Formula, Space group, Functional, G_VRH [GPa], E_Hill [GPa], C11 [GPa], C12 [GPa], C13 [GPa], C33 [GPa]
tetragonal CoAgAl2, P4/mmm, PET-OMat-S (machine-learned potential), 50.62, 132.5, 188.6, 92.40, 94.22, 123.9
trigonal In2SeS, P-3m1, MACE-MPA-0+D3(BJ) (machine-learned potential), 16.51, 42.48, 73.65, 27.66, 12.64, 52.83